According to r2SCAN+rVV10, NbCo3P2 [I4/mmm] has a magnetic moment per atom of 0.0 μB per atom. According to diffusion Monte Carlo on cohesion (with LDA's fixed nodes, against r2SCAN+rVV10), SbB2O3F3 [P2_1] has a diffusion Monte Carlo correction to the cohesive energy of -0.10 eV per atom. According to r2SCAN+rVV10, the (11-26) facet of Te2SeO9 [P-3c1] has an ionisation energy of 7.7 eV. According to r2SCAN meta-GGA, the (010) surface of YBO3 [Pnma] has an ionisation energy of 8.4 eV. According to r2SCAN meta-GGA, TaCoSi2 [Pbam] has a density of 9.54 g/cm^3, an energy relative to competing phases of 35 meV atom⁻¹, a crystal binding energy relative to isolated atoms of 6.03 eV per atom and a N(EF) of 0.40 per eV per atom. At the r2SCAN+U level, SrFe4V2O12 [R-3] shows a highest magnetic moment on any atom of 3.90 Bohr magnetons, a magnetic polarization J of 0.00 T and a lowest energy among non-FM spin configurations, referenced to FM of -130 meV per magnetic atom. At the r2SCAN meta-GGA level, Co6Ir [R-3] shows a calculated bandgap of 0.0 eV. According to r2SCAN meta-GGA, CaSn(CO3)2 [P21/c] has a volume per atom of 13 Å³/atom.